Computed values

A (11-20) slab of rhombohedral Cu3TeS3Cl (space group No. 160) (a half-occupied layer of S termination above Cu, from the bulk band edges) was studied in r²SCAN, where its IP equals 5.36 eV.
Within HSE, a (01-1) slab of triclinic In2O(PO4) (space group No. 2) (O termination above O and In, from the bulk band edges) is found to have an IP of 7.82 eV.
The (10-11) surface of hexagonal WSi2 (space group P6222) (ending in 2 Si over Si, from the bulk band edges) was studied in HSE, where its IP equals 4.69 eV.
Within HSE, a (110) slab of cubic ordered Mg0.25Cd0.75O (space group No. 215) (O termination above 2 Cd, from the bulk band edges) is found to have an IP of 6.67 eV.
Within r2SCAN+rVV10, the (112) surface of KPdPS4 (space group P42/mnm) (ending in S over half a plane of P and 2 S, from the bulk band edges) is found to have an IP of 5.70 eV.
Within r²SCAN, a (100) slab of marcasite-type NiSe2 (space group No. 58) (a half-occupied layer of Ni termination above Se, from the bulk band edges) is found to have an IP of 5.09 eV.
Within HSE, a (010) slab of monoclinic Ba2Bi2O2S3 (space group No. 12) (S (out of Ba2Bi2O2S3) termination above Ba2Bi2O2S2 (out of Ba2Bi2O2S3) and Ba2Bi2O2S3, from the bulk band edges) is found to have an IP of 5.13 eV.
Within r²SCAN, a (102) slab of tetragonal MgBeSe2 (space group No. 122) (Se termination above Mg2Be2Se2, from the bulk band edges) is found to have an IP of 6.31 eV.
Within HSE, the (1-12) surface of C10H9AgF3N3O3S (space group P-1) (ending in 2 F over H (out of 4 H), H, C (out of CONH), C (out of C4ON), CF, ON (out of CONS), half a plane of C4H6, CS (out of CONS), C, C3ON (out of C4ON), ONH (out of CONH), Ag, 3 H (out of 4 H) and 2 F, from the bulk band edges) is found to have an IP of 7.24 eV.
Within r²SCAN, a (110) slab of monoclinic Cu2HgSiSeS3 (space group No. 8) (a half-occupied layer of Hg termination above Se, from the bulk band edges) is found to have an IP of 4.92 eV.
Within r²SCAN, a (10-11) slab of rhombohedral Ca4RuO6 (space group No. 167) (Ca termination above O, from the bulk band edges) is found to have an IP of 3.06 eV.
Within r²SCAN, a (010) slab of β-FeP4 (space group No. 15) (FeP2 termination above 2 P, from the bulk band edges) is found to have an IP of 5.33 eV.